Task: estimate the rev-vdW-DF2 result for the reaction Ir(acac)3* → Ir(CH3C(O)CC(CH3)O)(acac)2* + H* on Ir(211) precovered with 5.5 O per nm² (1.82 nm² cell, acac: acetylacetonate) (remark: the layer rearranges into a higher form than its reference, and a lower one may exist; the search may have missed a lower arrangement of the layer).
Answer: C-H distance in the transition state (breaking bond) 1.72 Å, magnitude of the transition state's imaginary frequency (rigid slab) 553 cm-1, net Bader charge on the adsorbate in the transition state 0.22 e and zero-point correction to the forward barrier -0.21 eV

Task: estimate the harmonic transition-state theory on r²SCAN+rVV10//rev-vdW-DF2 result for the dissociation step *SiFCH3 → *CH3 + *SiF on the (0001) facet of Ti5Si3 terminated by both Si and Ti (remark: the same calculation in rev-vdW-DF2 missed its lab check on barriers; run without spin, with rev-vdW-DF2's change with spin added; the program warned about an electronic state).
Answer: log10 of the forward rate constant in s⁻¹ (200 °C) -2.5, log10 of the forward rate constant in s⁻¹ (300 °C) 0.5, log10 of the forward rate constant in s⁻¹ (400 °C) 2.5 and log10 of the backward rate constant in s⁻¹ (300 °C, per site at unit coverages) -1.9